(11-21) twin in WC-type MoP by r2SCAN meta-GGA → site-to-nucleus distance of the largest interstitial site 2.04 angstrom
asymmetric 40.5° grain boundary (5 -14 3)/(-5 -13 6) (Σ23) in bcc Mo by r2SCAN meta-GGA → site-to-nucleus distance of the largest interstitial site 2.12 angstrom
asymmetric 43.2° grain boundary (5 -8 4)/(-10 -2 1) (Σ35) in bcc W by r2SCAN meta-GGA → site-to-nucleus distance of the largest interstitial site 2.21 angstrom
Σ = 13 (510)[001] symmetrical tilt boundary in CsCl-type NiAl by r2SCAN meta-GGA → site-to-nucleus distance of the largest interstitial site 2.19 angstrom
Σ25 (430)[001] symmetric tilt grain boundary in CsCl-type RuAl by r2SCAN meta-GGA (remark: may depend on the cell's size) → site-to-nucleus distance of the largest interstitial site 2.22 angstrom
Σ33 symmetric tilt boundary with boundary plane (441) and tilt axis [1-10] in CsCl-structured RhAl by r2SCAN meta-GGA → site-to-nucleus distance of the largest interstitial site 2.19 angstrom
Σ19 (331)[1-10] symmetric tilt grain boundary in fcc Au by r2SCAN meta-GGA → site-to-nucleus distance of the largest interstitial site 2.28 angstrom
(10-13) twin in WC-type TaN by r2SCAN meta-GGA → site-to-nucleus distance of the largest interstitial site 2.03 angstrom
asymmetric Σ3 (22-1)/(001) [1-10] tilt boundary in diamond-cubic carbon by r2SCAN meta-GGA (remark: a lower structure may exist) → site-to-nucleus distance of the largest interstitial site 1.90 angstrom
Σ5 (430)//(100) asymmetric [001] tilt boundary in fcc Ir by r2SCAN meta-GGA → site-to-nucleus distance of the largest interstitial site 2.22 angstrom
Σ21 (4-21)[11-2] symmetric tilt grain boundary in rock-salt TiC by r2SCAN meta-GGA → site-to-nucleus distance of the largest interstitial site 2.04 angstrom
the Σ13 (510)[001] symmetric tilt grain boundary in bcc Ta by r2SCAN meta-GGA → site-to-nucleus distance of the largest interstitial site 2.36 angstrom
Σ61 (954)[-111] symmetric tilt grain boundary in fcc Al by r2SCAN meta-GGA → site-to-nucleus distance of the largest interstitial site 2.32 angstrom
(31-42) twin boundary in hafnium with the hexagonal close-packed structure by r2SCAN meta-GGA (remark: may depend on the cell's size; the boundary is a wide layer) → site-to-nucleus distance of the largest interstitial site 2.32 angstrom
Σ67 (337)[1-10] symmetric tilt grain boundary in diamond-cubic Si by r2SCAN meta-GGA (remark: a lower structure may exist; may depend on the cell's size) → site-to-nucleus distance of the largest interstitial site 3.11 angstrom
fcc Rh Σ99 STGB (tilt axis [1-10], boundary plane (771)) by r2SCAN meta-GGA (remark: a lower structure may exist; may depend on the cell's size) → site-to-nucleus distance of the largest interstitial site 2.08 angstrom
the (120) twin boundary in C54 TiSi2, with a the shortest axis and c the longest by r2SCAN meta-GGA (remark: a lower structure may exist) → site-to-nucleus distance of the largest interstitial site 2.17 angstrom
Al-rich antiphase boundary formed on (1 1 1) between domains of CsCl-type ScAl displaced by 1/2[1 -1 1] by r2SCAN meta-GGA → site-to-nucleus distance of the largest interstitial site 1.99 angstrom
fcc Cu [111]-tilt asymmetric GB (-1 7 -6)/(-2 3 -1) (33.3°) by r2SCAN meta-GGA → site-to-nucleus distance of the largest interstitial site 1.92 angstrom
(42-63) twin boundary in ruthenium with the hexagonal close-packed structure by r2SCAN meta-GGA → site-to-nucleus distance of the largest interstitial site 2.19 angstrom
Σ17 [1-10](334) symmetric tilt grain boundary in CsCl-type IrAl by r2SCAN meta-GGA → site-to-nucleus distance of the largest interstitial site 2.20 angstrom